When the (11-20) surface plane of rhombohedral Hf2CSb [R-3m, No. 166] (8.5 Å thick layer) is calculated with HSE, the work function φ is 4.15 eV.